{"compound": "amorphous oxide with a metal composition of In:Ga:Zn = 2:3:1", "system": "Ga atom (bonded to 4 O; 3.90 Å from the defect) at interstitial H (charge -1; as H on metal; nearest metals Ga at 1.7 Å, Zn at 1.8 Å, Ga at 2.7 Å, Ga at 3.1 Å and In at 3.2 Å)", "method": "LAK on r2SCAN geometries", "remark": "such values missed their lab check; a learned potential made the glass; usually not the lowest form at this charge", "quadrupole coupling C_Q of ⁷¹Ga [MHz]": -8.9}
{"compound": "reaction HI* → H* + I* on Ru/Si-terminated CsCl-type RuSi(110) precovered with 5.1 I per nm²", "system": "in-plane cell area 0.97 nm²", "method": "harmonic transition-state theory on r2SCAN+rVV10//rev-vdW-DF2", "remark": "the same calculation in rev-vdW-DF2 missed its lab check on clean surfaces' barriers", "log10 of the forward rate constant in s⁻¹ (200 °C)": 10.7, "log10 of the forward rate constant in s⁻¹ (300 °C)": 11.1, "log10 of the forward rate constant in s⁻¹ (400 °C)": 11.4}
{"compound": "an SnS-type monolayer of Si2STe (Si and S above, Si and Te below)", "system": "in a form with no polar shift, on its own relaxed lattice", "method": "r²SCAN", "remark": "not checked against measurements; the gap closes away from the polar form, so it's sensitive to the k-mesh", "energy relative to the polar form [meV per 4-atom cell]": 340.77}
{"compound": "zirconium disilicide", "space_group": "Cmcm", "system": "vacancy-mediated migration of cobalt, substitutional on the Zr site, bound to V_Zr, lattice parameters c < a < b", "method": "r²SCAN", "remark": "not checked against measurements; activation energies built on it missed their lab check", "migration barrier (along [100]) [eV]": 3.51, "upper bound on the migration barrier (within the (010) plane) [eV]": 3.67, "upper bound on the migration barrier (in all three dimensions) [eV]": 5.22, "top of the highest hop in which the guest moves (above the lowest guest-vacancy pair) [eV]": 2.45}
{"compound": "addition MoOCl3(g) + SiH2Cl2(g) → Mo(SiH2ClO)Cl4(g)", "method": "transition-state theory with Eckart tunneling on r2SCAN-D4//ωB97X-D3(BJ)", "remark": "not checked against measurements; may be far slower at low pressure", "log10 of the rate constant in cm³ molecule⁻¹ s⁻¹ (100 °C, high-pressure limit)": -22.8, "log10 of the rate constant in cm³ molecule⁻¹ s⁻¹ (200 °C, high-pressure limit)": -21.3, "log10 of the rate constant in cm³ molecule⁻¹ s⁻¹ (300 °C, high-pressure limit)": -20.3, "log10 of the rate constant in cm³ molecule⁻¹ s⁻¹ (400 °C, high-pressure limit)": -19.6}
{"compound": "wurtzite AlN", "space_group": "P63mc", "system": "Ge on Al's site next to Zn on Al's site, charge +1, spin 1/2, about C1 symmetry, nucleus: N with 3 Al at 1.84 to 1.89 Å and 1 Zn at 1.96 Å, 3.29 Å from the atom with the most spin", "method": "DD-PBE0 on HSE06 geometries", "isotropic ¹⁴N hyperfine coupling a [MHz]": 2.03, "axial ¹⁴N hyperfine coupling b (A∥ = a + 2b) [MHz]": 3.30, "quadrupole coupling eQVzz/h of ¹⁴N [MHz]": 1.04, "net spin on the atom (in its Voronoi cell) [electrons]": 0.061}
{"compound": "CHCHCHC(ads) on Ir(100)", "method": "rev-vdW-DF2", "remark": "this method missed its lab check", "formation energy (against CH4(g) and H2(g)) [eV]": 3.14}
{"compound": "amorphous GaZnO_x (Ga/Zn = 2/1)", "system": "O atom (bonded to 1 Ga and 2 Zn; 3.18 Å from the defect) at an O vacancy (charge 0; the missing O was bonded to 3 Ga; nearest metals Ga at 1.4 Å, Ga at 1.9 Å, Ga at 2.7 Å, Zn at 3.2 Å and Ga at 3.5 Å)", "method": "r²SCAN", "remark": "not checked against measurements; a learned potential made the glass; with the core hole its sign may differ", "initial-state O 1s binding-energy shift (relative to its element's mean in the defect-free film) [eV]": -0.62, "initial-state O 1s binding-energy shift (relative to the same atom without the defect) [eV]": -0.19}
{"compound": "the aqueous equilibrium [TiO(H2O)5]²⁺ + C10H16N2O8 ⇌ [Ti(C10H14N2O8)(H2O)2]²⁺ + 4 H2O", "system": "ligand, in any protonation state: ethylenediaminetetraacetate", "method": "ωB97M-V/SMD//B3LYP-D4 with 12 explicit outer waters", "remark": "not checked against measurements, and ωB97M-V/SMD's mean absolute error on binding constants is 2.5 log units; a species often fell apart among outer waters", "log10 of the equilibrium constant at 25 °C": 4.2, "standard Gibbs energy of reaction at 25 °C [kJ/mol]": -23.7}
{"compound": "HfO2:(Sr,Mo) in the polar Pca2₁ phase, on 6.25% and 6.25% of cation sites respectively", "system": "σ = 0, single SQS configuration, Hf28Sr2Mo2O64", "method": "r2SCAN+rVV10", "remark": "not checked against measurements; uncertain, as one strain is very soft", "Hill bulk modulus [GPa]": 193, "Hill shear modulus [GPa]": 103}
{"compound": "pristine TiN(100)", "system": "ordered monolayer of the phosphonic acid C6H2F5O3P (R-PO(OH)2 → RPO3H* + ½ H2, R = pentafluorophenyl), surface density 2.8 molecules per nm², 1 in each cell", "method": "optB88-vdW on rev-vdW-DF2 geometries", "remark": "this kind of calculation missed its lab check; such changes were mostly too negative; noisy by about 0.05 eV", "change in work function on coating [eV]": 1.00}
{"compound": "reaction Al(dmap)* → Al* + dmap* on Al-terminated θ-CuAl2(001) precovered with 2.7 dmap per nm²", "system": "1.83 nm² cell, dmap: 1-dimethylamino-2-propoxide", "method": "r2SCAN+rVV10//rev-vdW-DF2", "remark": "the same calculation in rev-vdW-DF2 missed its lab check on clean surfaces' barriers; the layer rearranges into a higher form than its reference, and a lower one may exist; the search may have missed a lower arrangement of the layer; only an estimate, as no saddle converged; it binds differently on the clean surface; the clean surface's cell may differ in width; the clean surface's value is doubtful", "energy of the transition state less that on the clean surface, both relative to the gas [eV]": 2.16}
{"compound": "amorphous InZnO_x (In/Zn = 1/5)", "system": "O atom (bonded to 2 In and 2 Zn; 3.66 Å from the defect) at interstitial H (charge +1; as a hydroxyl; nearest metals Zn at 2.3 Å, Zn at 2.4 Å, Zn at 2.8 Å, Zn at 2.8 Å and Zn at 2.8 Å)", "method": "HSE06 on r2SCAN geometries", "remark": "such values missed their lab check; a learned potential made the glass", "quadrupole coupling C_Q of ¹⁷O [MHz]": -1.98}
{"compound": "TiC", "space_group": "Fm-3m", "system": "Be migration by the interstitial mechanism", "method": "r²SCAN", "Bader charge of Be (in the lowest state) [e]": 1.57, "magnetic moment of Be (in the lowest state) [μB]": 0, "relaxation volume (in the lowest state) [Å³]": 8.1, "shortest Be-C distance (in the lowest state) [Å]": 1.81, "shortest Be-Ti distance (in the lowest state) [Å]": 2.09}
{"compound": "aqueous conversion of [Cu(C10H8N2)(H2O)2]⁺ (distorted tetrahedral, singlet, ligand bound by 2 ring N) to [Cu(C10H8N2)(H2O)]⁺ (trigonal planar, singlet, ligand bound by 2 ring N)", "system": "balanced by liquid water; ligand, in any protonation state: 2,2′-bipyridine", "method": "ωB97M-V/SMD//B3LYP-D4 with no outer waters", "remark": "not checked against measurements", "standard Gibbs energy change at 25 °C [kJ/mol]": -6.3}
{"compound": "α-AlF3(01-12) at its fivefold site", "system": "reaction Al(CH3COO)* + 2 F* → Al vacancy + AlF2(CH3COO)(g) at a top Al atom (originally bonded to 5 F), 1.92 nm² cell", "method": "RPBE//r2SCAN+rVV10", "remark": "not checked against measurements", "desorption energy of the etch product [eV]": 3.50}
{"compound": "freestanding Hf0.5Zr0.5O2 membrane with (-111) faces and 6 cation layers, derived from the monoclinic P21/c polymorph", "system": "Hf and Zr in alternate planes, bare, doped with 1 Ce for Hf per 44 Å² cell, dopants in the second cation layer", "method": "one-shot HSE06 on r2SCAN+rVV10 orbitals and geometries", "remark": "the same calculation in r2SCAN+rVV10 missed its lab check", "segregation energy from the film's middle (negative if favorable) [eV per Ce]": -0.042}
{"compound": "amorphous oxide with a metal composition of In:Ga:Zn = 1:3:2", "system": "Ga atom (bonded to 4 O; 3.66 Å from the defect) at an O vacancy with one H 3.9 Å away (charge -1; as H on metal; the missing O was bonded to 1 Ga and 3 Zn; the metals nearest to the vacant site are Ga at 1.6 Å, Zn at 1.6 Å, Ga at 2.0 Å, Ga at 3.2 Å and Ga at 3.3 Å)", "method": "r²SCAN", "remark": "such values missed their lab check; a learned potential made the glass; it may ionize in a larger cell; metals trap two of the electrons, and in HSE06 such forms are almost never as stable as charge +1", "quadrupole coupling C_Q of ⁷¹Ga [MHz]": 14.1, "field-gradient asymmetry η": 0.56}
{"compound": "Cu on the Si site at the tetragonal MoSi2(110)/Si-terminated 3C-SiC(111) coincidence interface", "system": "0.71 nm² of interface per solute atom, surface cell ratio 4:9, relative rotation 0.1°, residual SiC strain -2% / -2.3%", "method": "r²SCAN", "remark": "this method missed its lab check; an idealized interface, with no sites tried inside the SiC; includes a transfer of charge that parted faces wouldn't have", "Rice-Wang change in the work of separation per solute atom (negative if embrittling) (solute on the SiC fracture surface) [eV]": 0.40, "change in the work of separation per area (solute on the SiC fracture surface) [J/m²]": 0.09}
{"compound": "the aqueous cleavage of the Si-H bond of SiH-H on an edge of a ten-atom cage cut from silicon and capped with H, as on a (100) face (a cluster model of silicon) by OH⁻ with N(CH3)4⁺", "system": "3 further explicit waters, etchant at 1 mol/L, its parts already together, associative path", "method": "PBE0-D3(BJ)/SMD//B3LYP-D4", "remark": "this method missed its lab check; the change with temperature is unreliable; B3LYP-D4 and ωB97M-V disagree, so the saddle may be misplaced", "log10 of the Eyring rate per bond in s⁻¹ (80 °C, 1 mol/L of preassociated etchant)": 3.3}
{"compound": "monoclinic zirconium dioxide", "system": "F_O, 3-fold O site, q = +1, no phonon-carrier scattering, isotropic average", "method": "HSE06 (partly with r2SCAN force constants) + T-matrix and Boltzmann transport", "remark": "the same calculation in r2SCAN missed its lab check on dopants that give free carriers; the defect's scattering is probably a little low; the host's anharmonic force constants fit less well than usual", "threshold defect concentration (lowering the lattice thermal conductivity at 300 K by 10%) [cm⁻³]": 3.5e+20}
{"compound": "bond scission step CoCl2* → CoCl* + Cl* on the Al/Co-terminated (110) facet of CoAl at an initial coverage of 6.6 H* per nm²", "system": "in-plane cell area 0.91 nm²", "method": "RPBE//rev-vdW-DF2", "remark": "this method puts whole depositions too far uphill", "reaction energy (each species adsorbed separately) [eV]": -0.66}
{"compound": "rock-salt magnesia", "system": "Pd_Mg, defect charge +2, concentration 1e20 cm⁻³, carrier-phonon scattering not included", "method": "PBEsol (partly with r2SCAN force constants) + T-matrix and Boltzmann transport", "remark": "the same calculation in r2SCAN missed its lab check on dopants that give free carriers", "mean phonon-defect scattering rate from the mass change alone (2 THz) [ns⁻¹]": 1.8, "mean phonon-defect scattering rate from the mass change alone (3 THz) [ns⁻¹]": 20, "mean phonon-defect scattering rate from the mass change alone (4 THz) [ns⁻¹]": 260, "mean phonon-defect scattering rate from the mass change alone (6 THz) [ns⁻¹]": 74, "mean phonon-defect scattering rate from the mass change alone (8 THz) [ns⁻¹]": 27, "mean phonon-defect scattering rate from the mass change alone (12 THz) [ns⁻¹]": 19}
{"compound": "a 5-atom W cluster on hydroxylated α-Al2O3(0001), with 15.3 bridging OH per nm²", "system": "lowest form found, unreacted with the surface", "method": "GGA-PBEsol", "remark": "the same calculation in r2SCAN+rVV10 missed its lab check; the intact adatom is only metastable; rests on an intact structure that is metastable against reacting with the surface", "binding energy per atom against isolated adatoms (positive if bound) [eV]": 4.35}